[HSE] HfO2 (Pca21), Lu on Hf's site, net spin 2 μB at charge +1 and 1 μB at charge 0 (remark: the same atoms are lower as another defect; the carrier changes its orbital on the way; from an extrapolated curve; such barriers missed their lab check, and real ones can be far lower): classical hole trapping barrier from configuration-coordinate potential energy curves, defect charge 0 before capture = 0.08 eV, ΔEb for h⁺ capture (Marcus), initial charge state 0 = 0.10 eV